Simulation summary

Compound, Space group, Case, Functional, Remark, Result
V_O near the a-La2O3/a-SiO2 interface, -, "within a-SiO2, 3.3 Å beyond interface 2, first shell of 2 Si", hybrid DFT (HSE06), one site in one model; a metastable level; this method missed its lab check, +1/0 CTL referenced to the VBM of amorphous La2O3 0.63 eV; depth of the (+1/0) defect level below the conduction band edge of amorphous La2O3 4.10 eV; +1/0 CTL referenced to the VBM of amorphous SiO2 2.82 eV; depth of the (+1/0) defect level below the conduction band edge of amorphous SiO2 4.65 eV
amorphous In-Zn oxide (In:Zn = 1:2), -, "O atom (bonded to 4 Zn; 3.79 Å from the defect) at an O vacancy (charge 0; the missing O was bonded to 1 In and 3 Zn; nearest metals Zn at 1.6 Å, In at 1.6 Å, Zn at 2.2 Å, Zn at 2.8 Å and In at 3.3 Å)", DFT (r2SCAN), such values missed their lab check; a learned potential made the glass; it may ionize in a larger cell, electric quadrupole coupling constant C_Q of the O-17 nucleus 1.85 MHz; asymmetry parameter η of the electric field gradient tensor 0.45
cubic boron nitride, F-43m, "vacancy–H defect pair (Va(N)–H(i)), charge +1, spin 1/2, about C3v symmetry, nucleus: B with 4 N at 1.55 to 1.56 Å, 3.51 Å from the atom with the most spin, mean of 3 alike", hybrid DFT (HSE06), in a test radical the isotropic part was over 25% off the all-electron value, principal ¹¹B hyperfine coupling constant of smallest magnitude 5.60 MHz; boron-11 HFC principal value (second largest in magnitude) 5.77 MHz; ¹¹B principal hyperfine component Azz (largest in magnitude) 8.67 MHz; core polarisation term of the ¹¹B isotropic HFCC -0.74 MHz
β-gallium oxide, C2/m, "S–vacancy defect pair (SO–VO), 3-fold Ga-coordinated O site (mean distance 1.91 Å) and 3-fold Ga-coordinated O site (mean distance 1.91 Å), total magnetic moment 0 μB for q = +2 and 1 μB for q = +1, metastable configuration for q = +2", HISS, one charge is never the lowest (negative U); from an extrapolated curve; such values missed their lab check, structural relaxation energy of the q = +1 state from the atomic positions of the q = +2 state 1.74 eV
"amorphous multicomponent oxide with In, Ga and Zn cations in a mole ratio of 1:3:6", -, "O atom (bonded to 2 Ga and 1 Zn at 1.84 to 2.01 Å), quenched structure 8, no defects", LAK on r2SCAN geometries, such values missed their lab check; a learned potential made the glass, electric quadrupole coupling constant C_Q of the O-17 nucleus 4.85 MHz
"(Sr, Si)-codoped w-GaN with Sr on 25% and Si on 25% of cation sites", -, "zero stress, one Ga24Sr12Si12N48 special quasirandom structure (SQS)", DFT (PBEsol), not checked against measurements, open-circuit longitudinal sound velocity along the c axis 6.92 km s⁻¹
CH3F(ads) on RuAl(110) with Al/Ru termination, -, -, rev-vdW-DF2, -, ΔZPE of adsorption 0.02 eV; Bader net charge Q_ads -0.04 e; Δφ on adsorption at 1.01 nm² per adsorbate -0.57 eV; highest adsorbate normal-mode frequency (harmonic approximation) 3050 cm-1
amorphous indium gallium oxide with an atomic In:Ga ratio of 1:2, -, "O atom (bonded to 2 In and 2 Ga; 3.42 Å from the defect) at interstitial H (charge -1; as a hydroxyl; nearest metals Ga at 2.3 Å, Ga at 2.5 Å, In at 2.5 Å, Ga at 2.9 Å and In at 3.0 Å)", HSE06 on r2SCAN geometries, "such values missed their lab check; a learned potential made the glass; metals trap two of the electrons, and in HSE06 such forms are almost never as stable as charge +1; includes a lasting rearrangement of the glass", electric quadrupole coupling constant C_Q of the O-17 nucleus 1.67 MHz
tungsten vacancy near the interface of h-BN on monolayer WSe2, -, "3.2 Å from interface 2 on the monolayer WSe2 side, 6-fold Se-coordinated site", HISS, one site in one model; includes a wider rearrangement of the stack; the carrier is trapped on other atoms nearby; not converged with the cell's size; the same calculation in HSE06 missed its lab check, effective Hubbard correlation energy U of the defect at charge 0 0.53 eV; effective Hubbard correlation energy U of the defect at charge -1 0.64 eV; effective Hubbard correlation energy U of the defect at charge -2 0.77 eV
beta-silicon nitride, P63/m, "Hf–vacancy defect pair (HfSi–VN), N site with 3 Si ligands, mean bond length 1.74 Å, net spin moment 1 μB when the charge is -2 and 0 μB when it is -3", DFT (r2SCAN), such energies were too low in their lab check, vertical photoionization energy for electron emission from charge state -3 1.23 eV; vertical emission energy for recombination of a valence band hole with the defect in charge state -3 3.76 eV
amorphous indium gallium oxide with an atomic In:Ga ratio of 1:1, -, "O atom (of a hydroxyl; neighbours Ga at 2.03 Å (which has 5 O), Ga at 2.10 Å (5 O), In at 2.31 Å (6 O); H at 0.971 Å; 0.97 Å from the defect) at interstitial H (charge +1; as a hydroxyl; nearest metals Ga at 2.5 Å, In at 2.6 Å, Ga at 2.6 Å, Ga at 2.7 Å and In at 2.8 Å), smeared by 1 eV, energy axis anchored to the peak position measured for ZnO", r2SCAN with a full core hole, such values missed their lab check; a learned potential made the glass; includes a lasting rearrangement of the glass, "O K-edge onset energy (σ = 0.25 Mb) 533.61 eV; normalized first moment of the O K-edge XAS spectrum over 528–548 eV 539.74 eV; O K-edge XAS peak position (1st of 3 peaks) 536.2 eV; position of the 2nd of 3 oxygen K-edge absorption peaks 538.8 eV; E_peak (O K-edge absorption, peak 3 of 3) 542.6 eV"
the reaction 5 TiF4(g) + 13 SiH3N(CH3)2(g) → Ti5Si3(s) + 13 CH3NCH2(g) + 10 SiF2(g) + 26 H2(g), -, -, ωB97M(2) with measured sublimation enthalpies and rev-vdW-DF2's formation energy of the solid, the same calculation in ωB97M-V missed its lab check, 298 K reaction enthalpy 26.16 eV
the reaction RhCl(CO)* → RhCl* + CO* on Rh(100), -, -, harmonic transition-state theory on optB88-vdW//rev-vdW-DF2, the same calculation in rev-vdW-DF2 missed its lab check on barriers, "200 °C forward rate constant, log10(k/s⁻¹) 8.8; 300 °C forward rate constant, log10(k/s⁻¹) 9.5; 400 °C forward rate constant, log10(k/s⁻¹) 10.0; log10 of the site-normalized backward rate constant in s⁻¹ at unit coverages, 300 °C 10.0"
amorphous GeSe2, -, "one Ne atom, at one cell's bottleneck, in a ring of 10 Ge and 10 Se atoms, centred 2.53 Å from the nearest atom of the undisturbed glass, closest contact Ne to Se 2.77 Å, at the transition state", r2SCAN+rVV10, "a learned potential made the glass; the top is approximate, as no saddle converged", net Bader charge of the neon atom -0.06 e; maximum atomic displacement of the glass 0.47 Å; host strain energy 0.17 eV
cubic scandium oxide, -, "N–vacancy defect pair (NO–VSc), C1 geometry, q = -3", DFT (r2SCAN), "the defect has a further local mode, which wasn't calculated", "interatomic distance d_N–Sc from the defect N, averaged over 3 adjacent Sc atoms 2.095 Å; total magnetic moment (spin contribution) 1 Bohr magnetons"
diamond (Fd-3m) with In on 3.12% of the C sites (5.5×10²¹ cm⁻³), -, "periodic array of neutral dopants, at the undoped r2SCAN lattice, no spin-orbit coupling", HSE06 on r2SCAN geometries, not checked against measurements; its carriers are neither clearly free nor bound, "change in CBM energy due to doping, with the host atom cores as reference 0.189 eV; Bloch spectral weight of the CB edge 77 %; CBM weight on In 6.7 %"
entrance-channel complex of the gas-phase Al(C2H5)3 + CF3 → Al(CH3CH)(C2H5)2 + CHF3 abstraction, -, doublet state, PBE0-D3(BJ)//ωB97X-D3(BJ), not checked against measurements, relative enthalpy at 298 K (vs. separated reactants) -74.6 kJ/mol
cubic platinum dialuminide, Fm-3m, "fluorite structure, uniaxial compression along [100], other stress components relaxed", DFT (r2SCAN), -, relative volume change at 0.8% compressive strain -0.2 %; relative volume change at 2% compressive strain -0.5 %; relative volume change at 4% compressive strain -1.0 %; relative volume change at 6% compressive strain -1.7 %; relative volume change at 8% compressive strain -2.4 %; relative volume change at 10% compressive strain -3.0 %
C, Fd-3m, "Be on C's site, charge 0, spin 1, about Cs symmetry, nucleus: C with 4 C at 1.53 to 1.55 Å, 2.41 Å from the atom with the most spin, mean of 6 alike", DD-PBE0 on HSE06 geometries, -, isotropic ¹³C hyperfine coupling constant 8.81 MHz; axial component b of the carbon-13 hyperfine tensor (A∥ = a + 2b) 2.69 MHz; net spin within the atom's Voronoi cell 0.038 electrons
a free-standing (110) film of 6 cation layers cut from rutile (P42/mnm) TiO2, -, "2×1 cell, bare, doped with 1 Zr for Ti per 38 Å² cell, dopants in the middle layers", r2SCAN on r2SCAN+rVV10 geometries, not checked against measurements, solution energy (taking up monoclinic ZrO2 and giving off rutile TiO2) 0.690 eV per Zr; unsigned change in vacuum-level step relative to the undoped film 0.22 eV
diamond cubic silicon, -, "C–Co defect pair (C(Si)–Co(i)), global-minimum configuration found for each charge state", hybrid DFT (HSE06), -, "P_min (q = 0), lowest principal value of the elastic dipole tensor Pij (P > 0 for expansion) -18.4 eV; intermediate eigenvalue of the elastic dipole tensor in charge state 0 (positive for lattice expansion) -14.6 eV; largest eigenvalue of the defect force-dipole tensor at charge 0 (positive when the defect expands the lattice) -10.8 eV"
bare Co(0001) surface, -, "reaction WF6 → WF5* + F* (dissociative adsorption), slab model with a 0.84 nm² lateral cell", r2SCAN+rVV10, this method missed its lab check on barriers; a higher saddle may lie on the way; the saddle covers only a later part of the step; the saddle covers only part of the step, ΔE‡_rev 0.22 eV
"thermal ALD of CoAl on Al/Co-terminated CoAl(110) from Co(tmeda)Cl2, then Al(C2H5)3", -, "doses: 10 Pa for 2 s then 100 Pa for 10 s, with 5 s purges, tmeda: tetramethylethylenediamine", a mean-field microkinetic model on r2SCAN+rVV10//rev-vdW-DF2 (worse than guessing on published processes), "this model missed its lab check; the model has no sink for the precursor's carbon, so any that stays limits growth; the slab's lower magnetic state isn't used; no growth of CoAl, with solid C favoured; that may be false, as this functional puts deposition too far uphill; not yet steady", net Al growth per cycle at 200 °C 0.032 atoms/nm²; net Co growth per cycle at 200 °C 0.00 atoms/nm²
2H-WSe2, P63/mmc, "Re on W's site next to interstitial H, 2H polytype, at the measured lattice, charge 0, C2v symmetry, local vibrational mode: the 3rd highest of 3, a bend or wag of H across its bonds to W and W", DFT (r2SCAN), -, kinetic energy distribution (KED) fraction for the H atom in the defect 0.99; inclination to the c axis of the motion of the hydrogen atom in the defect 0 °
shorted FeCAP made of (001)-oriented Pca21 Hf0.5Zr0.5O2 and Mo(110) electrodes, -, "8 cation planes thick, ordered alloy, bcc Mo strained to fit the film, abrupt single-domain model, polarization counted from cubic fluorite, polarized from bottom to top, with one added H atom in the top electrode, one per 79 Å², neutral cell", RPBE on r2SCAN+rVV10 geometries, not checked against measurements, "added-H formation energy with H2 at 0 K as reference, no corrections 0.70 eV"
glassy HfSiO4, -, "reaction Si-O + NH3 → Si-NH2 + H-O of one molecule with one Si-O bond, attack at the Si of one SiO4 unit, 1.62 Å bond taken as typical, leaving O shared by 2 Si with a bridging angle of 138°", transition-state theory on r2SCAN+rVV10, "not checked against measurements; a learned potential made the glass; other bonds change too; may be several orders of magnitude too high; the search is unsure in glasses with a metal; includes the molecule's move from another atom, where it may react more easily; no tunnelling or back reaction", "common logarithm of the rate constant in s⁻¹ at T = 25 °C, given a molecule neighboring the bond -24.3"
amorphous gallium zinc oxide with an atomic Ga:Zn ratio of 1:2, -, "Zn atom (bonded to 4 O; 3.50 Å from the defect) at interstitial H (charge -1; as a hydroxyl; nearest metals Ga at 2.4 Å, Ga at 2.5 Å, Zn at 2.8 Å, Ga at 2.8 Å and Zn at 3.3 Å)", DFT (r2SCAN), "not checked against measurements; a learned potential made the glass; it may ionize in a larger cell; metals trap two of the electrons, and in HSE06 such forms are almost never as stable as charge +1; includes a lasting rearrangement of the glass; without the cell's charged background, about 0.2 eV higher per unit of positive charge; with the core hole its sign may differ", Zn 1s XPS binding energy shift (initial-state approximation) referenced to the mean of all Zn sites in the defect-free film -0.23 eV; initial-state zinc 1s core-electron binding energy minus that of the same atom without the defect -0.25 eV
zinc-blende GaAs, F-43m, "Be on Ga's site next to S on As's site, charge 0, C3v symmetry, local vibrational mode: the 2nd highest of 2", PBEsol at r2SCAN's lattice, -, "harmonic mode frequency ω (64-site supercell, Brillouin zone sampled at one point) 392 cm-1"
CO adsorbed on α-cristobalite SiO2(101) with 4.9 NH2 per nm², -, "coverage 0.61 per nm², reacted: CH2NO (with NH2 from the surface, on Si)", rev-vdW-DF2//r2SCAN+rVV10, "not checked against measurements; the surface is metastable, as it has a lower form; other products may be lower", reactive adsorption energy from the gas (negative if exothermic) -0.56 eV
cubic zirconium nitride, Fm-3m, "stretched equally in all directions within (100), thickness unconstrained", DFT (PBEsol), -, average in-plane true stress at 0.8% biaxial strain 4.86 GPa; average in-plane true stress at 2% biaxial strain 11.3 GPa; average in-plane true stress at 4% biaxial strain 20.1 GPa; average in-plane true stress at 6% biaxial strain 26.6 GPa; average in-plane true stress at 8% biaxial strain 31.2 GPa
"SiCO glass without hydrogen (carbon content 9 at.%, represented by Si42C10O64)", -, "reaction Si-C + HCl → Si-Cl + H-C of one molecule with one Si-C bond, at a representative 1.89 Å Si–C bond, with the attacked Si coordinated by 2 O and 2 C, and the leaving C by 4 Si at 84°, 103° and 112° to that bond", r2SCAN+rVV10, "the glass is a bond-switching model; other bonds change too; rough, as the saddle's unstable mode wasn't resolved", zero-point vibrational energy (ZPVE) correction to the saddle-point energy relative to the free molecule and the gas-free glass 0.06 eV
rhombohedral perovskite lanthanum aluminate, -, Ru interstitial (Ru(i)), DD-RSH-CAM, a lower state may be missing; less sure for a partly filled d or f shell; r2SCAN misplaces the host's 4f levels; a charge may not be stable; an unsure finite-size correction; the carriers may be the host's own; the host's gap may be too wide; this method missed its lab check, transition level ε(5+/6+) measured from the VBM 0.27 eV; transition level ε(5+/6+) measured down from the CBM 6.15 eV